Calculations on a selenium-for-iodine substitution (Se_{I}) in orthorhombic potassium iodide (Immm) (under -2.25% of biaxial strain in the (110) plane, 1 in 16) with DFT-PBEsol yield a M_tot per cell of 1 Bohr magnetons.
Calculations on a zirconium-for-hafnium substitution (Zr_{Hf}) in rhombohedral HfTi3N4 (R-3m) (1 in 4) with DFT-PBEsol yield a mean density of states in a window of roughly ±0.4 eV centred on EF of 0.380 states/eV per atom.
Calculations on monoclinic Cd5HgS3TeSe2 (Pm) with revPBE+D3(BJ) yield a volume per atom of 27.7 A^3/atom.
Calculations on the (11-20) rhombohedral zinc tin nitride surface (R3m) (6.8 Å film) with DFT (LDA) yield a VBM depth below vacuum of 5.38 eV.